Calculated properties

## ordered PbGe1.5Si1.5 (#6)
DFT-PBEsol results
cell volume per atom: 25.3 A^3/atom

## Zr6WPt (#139), pressurized to 3 GPa
DFT (r2SCAN) results
lattice constant a: 4.682 Å
unit-cell edge length c: 14.77 Å
calculated density: 9.502 g cm⁻³
mean distance to the closest neighbouring atom: 2.907 Å
shortest bond length from Pt to its first coordination sphere: 2.861 Å
longest Pt–neighbour distance in the first coordination sphere: 2.861 Å

## ordered InP0.8Sb0.2 (#8)
hybrid DFT (HSE06) results
calculated minimum vertical band gap: 0.736 eV

## Pt5Cd (P4/mmm)
TPSS results
remark: doubtful: it includes the strain energy of another functional's geometry
ΔH_f: -0.10 eV atom⁻¹